- amorphous Ga2O3 after uptake of one water molecule (molecular, or dissociative to give two OH), average over sites adjoining voids, E_F set to the CBM, water-vapour reference: HISS (remark: a learned potential made the glass; not checked against measurements, and a related check on crystals missed; without dispersion) formation enthalpy, charge 0, dissociated into two hydroxyls -0.95 eV, formation energy in the 0 charge state, molecule kept whole -0.42 eV
- (O2)_i in a-InGaO (In:Ga = 3:1), mean of sites neighboring voids, ε_F at the CBM, chemical potential set by O2 gas: HSE06 (relaxed in HSE06) (remark: a learned potential made the glass; not checked against measurements, and a related check on crystals missed; without dispersion) formation energy in charge state 0 1.47 eV, formation energy in charge state -1 0.89 eV, formation energy in charge state -2 0.71 eV
- CH2NCH adsorbed on Si-terminated IrSi(011) (axes b < a < c) precovered with 7.6 Si per nm², 1.57 nm² cell: RPBE//rev-vdW-DF2 (remark: the same calculation in rev-vdW-DF2 missed its lab check on clean surfaces) formation energy relative to CH4(g), NH3(g) and H2(g) 2.59 eV, change in adsorption energy relative to the clean surface (positive = weaker binding) -0.86 eV
- interstitial H atom near the interface of a GeO2 layer on Ge(110), 0.9 Å into the amorphous GeO2 from interface 2, bonded to 1 O at charge +1, bonded to 1 O at charge -1, Fermi level at the VBM of Ge, against H2 molecules: r2SCAN meta-GGA (remark: one site in one model; the H stays a proton, with its electrons on the stack's own atoms; not checked against measurements) defect formation energy in charge state 0 0.59 eV